Calculated properties

Cs$_2$CrTe$_2$ (space group Ibam) was studied in DFT-PBE, where its largest atomic moment equals 3.58 μB, its magnetisation equals 0.21 T, its size of the spin polarisation at Fermi level equals 100 % and its lead of parallel spins over the best other order equals 3 meV per magnetic atom.

Within r2SCAN+U, RbFe(SeO$_4$)$_2$ (space group P$\bar{3}$) is found to have a volume of 16 Å³ per atom.

Within DFT-r2SCAN, VNiSi (space group Pnma) (nonmagnetic calculation) is found to have a density of 6.38 g/cm³, a cohesive energy of 5.27 eV/atom and a states at Fermi level of 0.81 per eV per atom.

Na$_6$O(SO$_4$)S (space group F$\bar{4}$3m) was studied in DFT-r2SCAN, where its formation energy equals -1.6 eV per atom.

Within DFT-r2SCAN, Ni5Ga4 (space group P-31m) is found to have a net magnetic moment of 0.0 μB per atom.

Within DFT-PBE, CaZnSi (space group P63/mmc) is found to have a net magnetic moment of 0.0 μB per atom.

Hg$_3$(BO$_3$)$_2$ (space group R$\bar{3}$c) was studied in DFT-r2SCAN, where its calculated band gap equals 3.1 eV.

ScZrAs$_2$ (space group R$\bar{3}$m) was studied in DFT-r2SCAN, where its net magnetic moment equals 0.0 μB per atom.